Computed values

Task: estimate the DFT (LDA) result for the orthorhombic HfZrNbN3 (010) surface in Imm2 (8.9 Å thick).
Answer: density of states within about 0.2 eV of the Fermi level 0.398 states/eV per atom

Q: What does MACE-MPA-0+D3(BJ) (machine-learned potential) give for an isolated sheet of trigonal BeCl2 in P-3m1 (4-layer stack)?
A: The cleavage energy is 0.24 J/m².

Q: What does DFT-PBE give for the 15R-ZnS (11-20) surface (3.8 Å thick)?
A: The calculated smallest direct gap is 2.943 eV.
In the lab, bulk ZnS (sphalerite, F-43m) shows a band gap of 3.54 eV (298 K).

Task: estimate the BLYP result for trigonal ZrSeTe in P3m1.
Answer: density of states within about 0.2 eV of the Fermi level 0.243 states/eV per atom and mean Fermi velocity 4.084 10⁵ m/s

Q: What does DFT-PBEsol give for a substitutional Si impurity at the N site (Si_N) in trigonal InBNSb in P3m1 (11.1% Si-doped, at a (0001) biaxial strain of -1.2% (ordered structure's axes))?
A: The density of states within about 0.4 eV of the Fermi level is 0.145 states/eV per atom.

Q: What does DFT-PBEsol give for triclinic Sn2SiGeO8 in P1?
A: The mean electron mass is 0.43 electron masses.

Task: estimate the DFT-PBEsol result for the monoclinic GeSi2N4 (010) surface in P2_1/m (4.5 Å thick).
Answer: ionization potential 5.95 eV

Q: What does DFT-PBE give for monoclinic TiTaGe2Si2 in C2?
A: The density of states within about 0.2 eV of the Fermi level is 0.301 states/eV per atom.

Q: What does DFT-PBEsol give for a substitutional Si impurity at the Sb site (Si_Sb) in orthorhombic In3PAsSb in Imm2 (substituted fraction x = 1/5)?
A: The lattice constant a is 4.331 Å, the lattice constant b is 4.303 Å, the lattice constant c is 18.47 Å, the mean distance from the doped site to its 4 nearest neighbours is 2.559 Å and the change in volume per atom is -2.122 %.

Q: What does DFT-r2SCAN give for tetragonal CuSnO2 in P4mm (remark: doubtful: it includes the strain energy of another functional's geometry)?
A: The energy of formation is -0.94 eV per atom.

Task: estimate the BLYP result for a neutral Co vacancy (V_Co) (next to 6 Co, 1 Ge and 6 Si) in rhombohedral Co4GeSi3 in R3 (supercell size: 32 atoms, reference: pure elements) (remark: doubtful: it includes the strain energy of another functional's geometry).
Answer: defect formation energy 0.52 eV

Q: What does WC give for cubic LiCdPtSn in F-43m (remark: doubtful: it includes the strain energy of another functional's geometry)?
A: The energy of formation is -0.50 eV per atom.

Q: What does rVV10 give for a sheet of alpha-SnS in Pnma (1 layer)?
A: The ionization potential is 4.77 eV.
Experiment gives SnS (Pnma) an ionisation energy of 4.71 eV (single crystal, 300 K, XPS).

Q: What does DFT-PBE give for the trigonal InGaAl2N4 (11-20) surface in P3m1 (4.9 Å thick)?
A: The mean distance to the nearest neighbour is 1.886 Å, the distance between the film's outermost nuclei is 3.680 Å and the shortest distance between two atoms is 1.808 Å.

Q: What does DFT-PBEsol give for the monoclinic Si5C3Ge2 (100) surface in C2 (3.8 Å thick)?
A: The work function is 4.91 eV.

Task: estimate the PBE+D3(BJ) result for Ge substituting for In (next to 1 In and 3 Se) in In3GaTe2Se2 in P3m1 (1 in 12) (remark: doubtful: the moment doesn't fit the electron count, so bands are partly filled on this k-mesh).
Answer: net spin moment of the cell 0.555 μB and largest spin moment on one atom 0.057 μB

Q: What does DFT-PBEsol give for orthorhombic AlGa3As3Sb in Pmm2?
A: The shear modulus (Hill average) is 38.82 GPa, the Young's modulus (Hill average) is 97.21 GPa, the highest zone-centre vibration of the computed cell is 352.2 cm⁻¹, the energy of mixing from Al4As3Sb and Ga4As3Sb in the Pmm2 structure is -6.170 meV/atom, the Poisson's ratio (Hill average) is 0.252 and the Vickers hardness (empirical estimate) is 5.862 GPa.

Task: estimate the DFT-PBE result for monoclinic K2Cu2Cl3Br3 in Cm (remark: doubtful: it includes the strain energy of another functional's geometry).
Answer: energy of formation -1.00 eV per atom

Q: What does PET-OMat-S (machine-learned potential) give for a substitutional As impurity at the Ge site (As_Ge) (next to 1 Ge and 3 Si) in triclinic GeSi2 in P1 (substituted fraction x = 1/8)?
A: The substitution energy is 0.26 eV.

Q: What does DFT-PBEsol give for orthorhombic TaC in Immm?
A: The lattice constant a is 3.140 Å, the lattice constant b is 3.142 Å, the lattice constant c is 4.446 Å, the density is 14.61 g/cm³, the mean distance to the nearest neighbour is 2.221 Å and the mean distance from Ta to its 6 nearest neighbours is 2.222 Å.
As measured, TaC (fcc, Fm-3m) has a density of 14.48 g/cm³.

Q: What does DFT-PBEsol give for a substitutional Sb impurity at the Se site (Sb_Se) (site 2 of 4) in triclinic Te5Se4 in P1 (substituted fraction x = 1/16)?
A: The substitution energy is 0.19 eV.

Task: estimate the DFT-r2SCAN result for the monoclinic LiNbO3 (001) surface in C2/c (4.9 Å thick).
Answer: ionization potential 6.56 eV

Q: What does PBE+D3(BJ) give for an isolated sheet of rhombohedral InBiPCl in R3m (2-layer stack)?
A: The cleavage energy is 0.70 J/m².

Q: What does DFT-PBE give for the rhombohedral Zn2SSe (11-20) surface in R3m (4.0 Å thick)?
A: The ionization potential is 5.98 eV.